{"compound": "ordered Mg0.5Zn0.5Se", "space_group": "P-6m2", "method": "DFT (LDA)", "arithmetic mean of the Voigt and Reuss shear moduli [GPa]": 18.70, "modulus of elasticity (Hill average) [GPa]": 51.05, "single-crystal elastic constant C11 [GPa]": 89.28, "single-crystal elastic constant C12 [GPa]": 70.50, "single-crystal elastic constant C13 [GPa]": 37.49, "single-crystal elastic constant C33 [GPa]": 100.2}